First-principles data

| crystal | symmetry | case | functional | remark | result |
|---|---|---|---|---|---|
| amorphous ZrAl | - | melt-quenched | PBEsol | a learned potential made the glass | closest Al···Al contact 2.40 Å; Al–Zr distance of closest approach 2.62 Å; closest Zr···Zr contact 2.66 Å |
| cubic Mo3Al | Pm-3n, No. 223 | randomly distributed Al vacancies, Al-site fraction 48%, overall site fraction 12.0/100 | PBEsol | - | d_min(Al–Al) 4.06 Å; closest Al···Mo contact 2.67 Å; d_min(Mo–Mo) 2.34 Å |
| orthorhombic YAl | Cmcm, No. 63 | randomly distributed substitutional Y on Al sites, Al-site fraction 12%, overall site fraction 6.2/100 | PBEsol | even the perfect host changes shape in PBEsol, so it may not keep this structure; a cell changed shape, which a film might not allow | d_min(Al–Al) 2.58 Å; closest Al···Y contact 2.87 Å; d_min(Y–Y) 3.07 Å |
| amorphous Re2Al | - | melt-quenched | PBEsol | not fully relaxed; a learned potential made the glass | closest Al···Al contact 2.52 Å; Al–Re distance of closest approach 2.45 Å; closest Re···Re contact 2.41 Å |
| monoclinic AuAl | P2_1/m, No. 11 | chemical (antisite) disorder, degree of long-range order η = 0.00, 1 for perfect order, 0 for a random alloy | PBEsol | the perfect host distorts too; the lattice partly rebuilt itself on relaxing; a cell changed shape, which a film might not allow; not fully relaxed | d_min(Al–Al) 2.60 Å; closest Al···Au contact 2.44 Å; d_min(Au–Au) 2.71 Å |
| cubic RuAl | Pm-3m, No. 221 | randomly distributed Al vacancies, Al-site fraction 12%, overall site fraction 6.1/100 | PBEsol | - | d_min(Al–Al) 2.67 Å; closest Al···Ru contact 2.43 Å; d_min(Ru–Ru) 2.27 Å |
| cubic CoAl | Pm-3m, No. 221 | randomly distributed substitutional Co on Al sites, 12% Al-site defects, equivalent to 6.1 in every 100 lattice sites, spins initialized ferromagnetically | PBEsol | - | d_min(Al–Al) 2.79 Å; closest Al···Co contact 2.38 Å; d_min(Co–Co) 2.36 Å |
| amorphous Sc80Al20 | - | melt-quenched | PBEsol | a learned potential made the glass | closest Al···Al contact 2.56 Å; Al–Sc distance of closest approach 2.73 Å; closest Sc···Sc contact 2.80 Å |